{"compound": "As2Cu4Li", "space_group": "R-3m, no. 166", "method": "DFT-r2SCAN", "volume per atom [A^3/atom]": 14.8}
{"compound": "Ge2LaMn2", "space_group": "I4/mmm, no. 139", "method": "DFT-PBEsol", "volume per atom [A^3/atom]": 17.5}